First-principles data

| compound | system | method | remark | result |
|---|---|---|---|---|
| Si–Ge bond cleavage in SiF₃-Ge(GeH₃)₃ (a cluster model of SiGe) by F⁻ in aqueous solution | with 3 extra explicit water molecules and 1 M etchant, via an associative route | ωB97M-V/C-PCM//B3LYP-D4 | this method missed its lab check | Gibbs energy of the fourth intermediate relative to the separated reactants (with the bond broken and a new group on the center, 25 °C) -16.4 kJ/mol; Gibbs energy of the fifth transition state relative to the separated reactants (H transfer, 25 °C) -15.9 kJ/mol; Gibbs energy of the product complex relative to the separated reactants (25 °C) -110.2 kJ/mol |
| the aqueous cleavage of the Si-N bond of SiCl(OH)2-NHSiH3 (a cluster model of nitride with leftover Cl) by HF with H3PO4 | 3 further explicit waters, etchant at 1 mol/L, its parts already together, associative path | PBE0-D3(BJ)/SMD//B3LYP-D4 | this method missed its lab check | Gibbs energy of the fourth intermediate relative to the separated reactants (adduct, 25 °C) -12.7 kJ/mol; Gibbs energy of the fifth transition state relative to the separated reactants (Si-N breaks, 25 °C) 12.6 kJ/mol; Gibbs energy of the product complex relative to the separated reactants (25 °C) -42.9 kJ/mol |